{"compound": "cubic InP", "space_group": "F-43m", "system": "N substituting for P next to Si substituting for In, charge +1, C3v symmetry, local vibrational mode: the 4th highest of 6, mostly of atoms other than the defect's Si and N, 2-fold degenerate, in a phonon gap", "method": "r2SCAN meta-GGA", "mode KE fraction on one P at 2.37 Å from defect Si (max. of 3 values)": 0.27, "squared amplitude of the normalized mass-weighted eigenvector on a P atom 2.37 Å from the defect Si, 2nd largest of 3 such values": 0.27, "kinetic energy fraction of the mode localised on the 3rd largest contributor of the 3 P neighbours at 2.37 Å from the defect Si": 0.26, "kinetic energy distribution (KED) fraction for the N atom in the defect": 0.03}
{"compound": "wurtzite GaN", "system": "B substituting for Ga next to a N interstitial, charge -1, Cs symmetry, local vibrational mode: the 9th highest of 10, in a phonon gap", "method": "r2SCAN meta-GGA", "kinetic energy distribution (KED) fraction for the N atom in the defect": 0.04, "fraction of the mode's kinetic energy on a Ga atom 2.01 Å from the defect's N atom": 0.03}
{"compound": "4H-SiC", "system": "Mg substituting for Si next to the F interstitial, 4H polytype, charge +1, C1 but nearly Cs symmetry, local vibrational mode: the 5th highest of 5, mostly of atoms other than the defect's F and Mg, in a phonon gap", "method": "r2SCAN meta-GGA", "remark": "the ground state's spin is unsure", "fraction of the mode's kinetic energy on a C atom 2.11 Å from the defect's Mg atom": 0.42, "fraction of the mode's kinetic energy on a C atom 2.13 Å from the defect's Mg atom": 0.25, "fraction of the mode's kinetic energy on a Si atom 2.57 Å from the defect's Mg atom": 0.05, "kinetic energy distribution (KED) fraction for the Mg atom in the defect": 0.05, "fraction of the mode's kinetic energy on a Si atom 2.58 Å from the defect's Mg atom": 0.04, "fraction of the mode's kinetic energy on a C atom 2.23 Å from the defect's Mg atom": 0.03}
{"compound": "cubic Y2O3", "system": "Al substituting for Y next to N substituting for O, charge +4, C1 symmetry, local vibrational mode: the 2nd highest of 6, an asymmetric O-N-O stretch", "method": "r2SCAN meta-GGA", "kinetic energy distribution (KED) fraction for the N atom in the defect": 0.61, "fraction of the mode's kinetic energy on one O atom 1.38 Å from the defect N atom": 0.22, "fraction of the mode's kinetic energy on one O atom 1.33 Å from the defect N atom": 0.14, "vibration angle of the defect's N atom from a ⟨100⟩ direction [°]": 22}